Simulation summary

crystal & functional & remark & specific resistance [fΩ m²] & mean electron reflection probability [%] & Landauer conductance per area [×10¹⁵ S/m²] \\
\hline
(109)[010] symmetric tilt GB in C11b-structure MoSi2 & LAK + Landauer transport & the same calculation in r2SCAN missed its lab check on pure metals' clean boundaries; sensitive to the cell, as the crystal has few channels & 10.4 & 53.9 & 0.05171 \\